Computed values

| Compound | Symmetry | Theory | Maximum Pockels coefficient r_max [pm/V] | Maximum n³r [pm/V] | max. EO figure of merit n³r/εr (εr parallel to the field) [pm/V] |
|---|---|---|---|---|---|
| monoclinic F2NaO2V | P21, no. 4 | r2SCAN | 63.8 | 577 | 29.1 |
| tetragonal Ca2Ge7O16 | P-4b2, no. 117 | r2SCAN | 0.29 | 1.77 | 0.19 |
| orthorhombic Ge2N3Na | Cmc21, no. 36 | r2SCAN | 0.74 | 8.01 | 0.84 |
| tetragonal CaLa2Se4 | I-42d, no. 122 | r2SCAN and r2SCAN+rVV10 | 0.91 | 19.3 | 0.98 |
| HgAsP | P3m1 | r2SCAN and r2SCAN+rVV10 | 2.65 | 91.9 | 8.49 |
| LiBO2 | I-42d | r2SCAN | 1.03 | 4.82 | 0.49 |
| orthorhombic F4Pd | Fdd2, no. 43 | r2SCAN | 5.91 | 46.6 | 11.3 |
| tetragonal BeTe4Zn3 | I-42m, no. 121 | r2SCAN and r2SCAN+rVV10 | 2.94 | 61.9 | 6.27 |
| tetragonal BeCdP4Sn2 | I-4, no. 82 | r2SCAN | 2.23 | 74.4 | 5.86 |
| monoclinic O9P3Sb | Cc, no. 9 | r2SCAN | 6.23 | 28.1 | 2.87 |
| Li2CaGeO4 | I-42m | r2SCAN | 1.25 | 6.86 | 0.57 |
| monoclinic ordered Ga0.25Al0.75N | Pm, no. 6 | r2SCAN | 1.79 | 17.6 | 1.88 |
| tetragonal BaNNbO2 | P4mm, no. 99 | r2SCAN | 18.8 | 236 | 7.63 |
| orthorhombic Ba2OS | Pmn21, no. 31 | r2SCAN and r2SCAN+rVV10 | 6.10 | 54.0 | 4.19 |
| ZnBeTe2 | R3m | r2SCAN and r2SCAN+rVV10 | 1.92 | 38.9 | 4.19 |
| LaGaSe2 | Pm | r2SCAN and r2SCAN+rVV10 | 6.85 | 273 | 13.1 |
| tetragonal AgCNH2S2 | I-42d, no. 122 | r2SCAN | 5.59 | 62.7 | 7.32 |
| orthorhombic BMgO4Sc | Pmc21, no. 26 | r2SCAN | 2.21 | 12.8 | 1.42 |
| gamma-MnP4 | - | r2SCAN | 2.05 | 152 | 6.52 |
| Ca10V6O25 | P-6 | r2SCAN | 2.25 | 14.0 | 1.22 |
| monoclinic ordered Ba0.75Sr0.25MgF4 | Cm, no. 8 | r2SCAN | 1.84 | 5.96 | 0.42 |
| tetragonal ordered Mg0.25Zn0.75S | I-42m, no. 121 | r2SCAN | 1.57 | 17.3 | 2.18 |
| orthorhombic ordered Mg0.5Cd0.5Te | Amm2, no. 38 | r2SCAN and r2SCAN+rVV10 | 3.91 | 54.7 | 6.55 |
| tetragonal AgAlMg2Se4 | I-42m, no. 121 | r2SCAN and r2SCAN+rVV10 | 1.06 | 12.1 | 1.66 |
| tetragonal Ga2Se2Te | I41md, no. 109 | r2SCAN and r2SCAN+rVV10 | 1.78 | 27.1 | 3.47 |
| orthorhombic N4Sr3W | Pmn21, no. 31 | r2SCAN | 5.01 | 50.4 | 4.29 |
| tetragonal ordered Sn0.5Si0.5Se2 | P-42c, no. 112 | r2SCAN and r2SCAN+rVV10 | 3.89 | 71.0 | 7.38 |
| ZnTiSb2O6 | P1 | r2SCAN | 21.4 | 220 | 9.05 |
| tetragonal ordered Hf0.5Zr0.5O2 | P-4m2, no. 115 | r2SCAN | 0.88 | 9.48 | 0.42 |
| monoclinic CK3O8V | Cm, no. 8 | r2SCAN | 5.70 | 23.9 | 2.92 |
| orthorhombic CaP2SrZn | Cmc21, no. 36 | r2SCAN | 3.87 | 85.4 | 5.47 |
| monoclinic Al2InSb3 | Cc, no. 9 | r2SCAN and r2SCAN+rVV10 | 3.35 | 127 | 9.88 |